Simulation summary

DFT (r2SCAN) run on AlGa2ScO6 (R3) finished: atomic volume = 9.8 Å³/atom
PW91 run on Hf2SiC3 (Cm) (remark: doubtful: it includes the strain energy of another functional's geometry) finished: formation energy = 0.27 eV/atom
DFT (r2SCAN) run on WVTi3C5 (R3m) finished: density of electronic states g(E) within roughly 0.2 eV on either side of the Fermi level = 0.309 states/eV per atom
DFT (r2SCAN) run on MoNb (Cmmm) finished: crystallographic density Dx = 9.370 g/cm3, average distance from each atom to its closest neighbor = 2.739 Å, length of lattice vector a = 3.200 Å, b = 4.559 Å, lattice parameter c = 13.77 Å, Nb-site bond length averaged over the 8 nearest neighbours = 2.828 Å
DFT-PBE run on pyrochlore Y2Hf2O7 (Fd-3m), -1% uniaxial strain along [001] finished: ΔE vs. the undeformed cell = 1.132 meV/atom, σ_uniaxial (tensile > 0) = -2.609 GPa
WC run on TaFeSn2O6 (P4/mmm) (remark: not the ground state) finished: magnetization M = 0.39 μB per atom
optB88-vdW run on 1T-HfSe2 (P-3m1) finished: softest optical mode frequency at q = 0 (negative if unstable) = 102.1 cm^-1
DFT-PBEsol run on Cu2P2S7 (C2/m) finished: density of electronic states g(E) within roughly 0.4 eV on either side of the Fermi level = 0.500 states/eV per atom
DFT-PBE run on wurtzite CuCl (P63mc) finished: crystallographic density Dx = 4.114 g/cm3, average distance from each atom to its closest neighbor = 2.334 Å, length of lattice vector a = 3.821 Å, lattice parameter c = 6.321 Å, Cl-site bond length averaged over the 4 nearest neighbours = 2.350 Å; vs lab value: a = 3.91, c = 6.42 Å (wurtzite, high-temperature phase); CuCl (nantokite, F-43m): density = 4.14 g/cm³ (measured specific gravity)
DFT-PBE run on Sn2PbSi (P-4m2) (remark: doubtful) finished: density of electronic states g(E) within roughly 0.2 eV on either side of the Fermi level = 0.115 states/eV per atom
hybrid DFT (HSE06) run on Bi6SSe2Te6, sheet (remark: doubtful) finished: IP = 5.80 eV
DFT-PBE run on HfGeSiO6 (P2) finished: formation energy = -2.57 eV/atom
MACE-MPA-0 (machine-learned potential) run on pseudocubic In2CdSe4, +0.5% biaxial strain in the (001) plane finished: atomic volume = 30.9 Å³/atom
MACE-MPA-0 (machine-learned potential) run on BiSb (Fm-3m) finished: polycrystalline shear modulus in the Voigt-Reuss-Hill approximation = 20.62 GPa, Young's modulus E in the Hill approximation = 53.64 GPa, structural energy difference relative to the P21/m form = 18.86 meV/atom
DFT-PBE run on Bi4SeTe5, 2D slab, +2% uniaxial strain along a shortest lattice vector finished: length of lattice vector a = 4.466 Å, b = 7.546 Å, average distance from each atom to its closest neighbor = 3.055 Å, z_max − z_min of the atomic positions = 7.582 Å, smallest first-neighbour distance of selenium = 2.864 Å, distance from Se to its farthest first-shell neighbor = 2.931 Å
PBE+D3 run on wurtzite CdS, -0.75% biaxial strain in the (0001) plane finished: calculated band gap Eg = 1.08 eV; vs lab value: unstrained CdS (greenockite, P63mc): band gap = 2.4 eV
DFT-PBEsol run on Cs2O6IBr (Cm), -3% biaxial strain in the (001) plane finished: softest optical mode frequency at q = 0 (negative if unstable) = 52.90 cm^-1, ε∞ (isotropic average) = 3.499, orientationally averaged refractive index in the long-wavelength limit = 1.870
DFT (LDA) run on TiW2TaSe8 (Pmm2) finished: density of electronic states g(E) within roughly 0.4 eV on either side of the Fermi level = 0.523 states/eV per atom
PET-OMAD-S (machine-learned potential) run on CdMgSTe (P3m1), +3% biaxial strain in the (0001) plane finished: softest optical mode frequency at q = 0 (negative if unstable) = 38.59 cm^-1
DFT-PBEsol run on SnC (R-3m) finished: density of electronic states g(E) within roughly 0.2 eV on either side of the Fermi level = 0.141 states/eV per atom
HSE06@PBE run on Li5SbO5 (C2/m), -1.5% uniaxial strain along [001] finished: calculated min. direct gap = 5.173 eV
RPBE run on TiHf2S6, sheet finished: IP = 6.04 eV
DFT-PBEsol run on rock-salt InN (Fm-3m) (remark: doubtful) finished: average distance from each atom to its closest neighbor = 2.325 Å, In-site bond length averaged over the 6 nearest neighbours = 2.325 Å
DFT (r2SCAN) run on Hg4MgS5 (I-4), -1.5% uniaxial strain along [110] finished: atomic volume = 25.3 Å³/atom
DFT-PBEsol run on Sc2NbVAl4Sb4 (C222), +1.6% biaxial strain in the (010) plane finished: length of lattice vector a = 9.260 Å, b = 9.327 Å, lattice parameter c = 5.406 Å, crystallographic density Dx = 5.895 g/cm3, average distance from each atom to its closest neighbor = 2.774 Å, smallest first-neighbour distance of aluminum = 2.766 Å
vdW-DF-C09 run on ReNbS2Se2 (P3m1) finished: density of electronic states g(E) within roughly 0.2 eV on either side of the Fermi level = 0.770 states/eV per atom, maximum local spin moment = 0.002 μB
PET-MAD-S 1.6 (machine-learned potential) run on WC-type NbN (P-6m2) finished: relative energy (rocksalt phase = 0) = -237.8 meV/atom
HSE06@PBE run on zinc-blende BP (F-43m) finished: calculated band gap Eg = 1.95 eV; vs lab value: band gap = 2.1 eV
DFT-PBEsol run on Ti3HfO8 (Cmmm), -3% biaxial strain in the (100) plane finished: me* = 0.75 m₀
PBE+U run on PbAu2Gd2 (P4/mbm) finished: formation energy = -0.75 eV/atom
DFT (r2SCAN) run on GaCoK2F7 (Imma) finished: magnetization M = 0.27 μB per atom
DFT-PBE run on GeSiO4 (R-3m) finished: atomic volume = 19.2 Å³/atom